Calculations on KAgBiCl6 in C2 with r2SCAN+rVV10 yield a convex hull distance ΔE_hull of 47 meV/atom, an atomisation energy per atom of 2.85 eV atom⁻¹, a ρ_calc of 3.49 g/cc and an E_form (SOC) of -1.188 eV atom⁻¹.

Calculations on BeZnGe2As4 in I-42m with r2SCAN shifted to the HSE06 gap yield a refractive index in the long-wavelength limit of 3.50, an electronic part of the relative permittivity (εel) of 12.3, a refractive index at a wavelength of 589 nm of 4.00, an optical birefringence (λ → ∞) of 0.053, a Δn at 589 nm of 0.210 and a direct optical absorption onset E_onset at 1 μm⁻¹ of 0.81 eV.